Computed values

crystal  system  functional  remark  result
clean Si(100)-p(2×2) surface with asymmetric dimers  C atom (in C3H9OSi; bonded to 3 H and Si; one of 3 alike) of reacted SiMe3(OMe) (split into C3H9OSi (on Si) and CH3 (on Si)), areal coverage of 0.85 per square nanometer  r2SCAN on r2SCAN+rVV10 geometries  other products may be lower  Bader charge of C (ground state) -0.70 e; Bader charge of C (with the core hole, counting its charge) -1.41 e; adsorbate's gain of Bader electrons with the core hole (which overstates the charge transfer) 0.11; range of the initial-state C 1s shifts over the like atoms (highest less lowest) 0.13 eV
β-Ga2O3(010) slab with a fluorinated surface holding 11.6 F per nm²  ligand transfer F* + AlCl(CH3)2 → Cl* + AlF(CH3)2, which hands Cl to a top Ga atom (originally bonded to 3 F and 2 O; already with 2 Cl in place of as many F), 1.37 nm² surface cell  rev-vdW-DF2//r2SCAN+rVV10  r2SCAN+rVV10 missed its lab check on barriers; a higher saddle may lie on the way; other bonds change too; the surface is metastable, as it has a lower form  reverse barrier (from the adsorbed products) 0.33 eV
rock salt tantalum monocarbide  O dopant on a C site next to a C vacancy, lowest-energy state along the hop path  r2SCAN  not checked against measurements  relaxation volume -0.7 Å³
splitting of chemisorbed CCHC into adsorbed CCC and a hydrogen adatom on Al-terminated Al3Ta(110)  -  harmonic transition-state theory on optB88-vdW//rev-vdW-DF2  the same calculation in rev-vdW-DF2 missed its lab check on barriers  log10 of the forward rate constant in s⁻¹ (200 °C) 0.1; log10 of the forward rate constant in s⁻¹ (300 °C) 2.3; log10 of the forward rate constant in s⁻¹ (400 °C) 4.0; log10 of the backward rate constant in s⁻¹ (300 °C, per site at unit coverages) 1.7